r²SCAN ΔSCF on r²SCAN+rVV10 geometries run on α-cristobalite SiO2(101) with 4.9 single silanols per nm², C atom (in a molecule with no bond to the surface; bonded to H, 2 C and Hf; one of 8 alike) of intact adsorbed Hf(MeCp)2Me(OMe), coverage 0.61 per nm² (remark: not checked against measurements) finished: core-level C 1s binding-energy shift (relative to C bonded to H, 2 C and Hf in gaseous Hf(MeCp)2Me(OMe), 1.41, 1.42 and 2.50 Å from its heavy neighbours) = 0.13 eV, initial-state part of the C 1s shift (relative to C bonded to H, 2 C and Hf in gaseous Hf(MeCp)2Me(OMe), 1.41, 1.42 and 2.50 Å from its heavy neighbours) = 0.62 eV, final-state (screening) part of the C 1s shift (relative to C bonded to H, 2 C and Hf in gaseous Hf(MeCp)2Me(OMe), 1.41, 1.42 and 2.50 Å from its heavy neighbours) = -0.49 eV